First-principles data

According to DFT-r2SCAN, Mn3PN4 (I-42m) has a density ρ of 4.81 g/cm³, an energy relative to competing phases of -107 meV per atom, an E_coh of 4.68 eV/atom and a density of states at the Fermi level of 0.04 per eV per atom.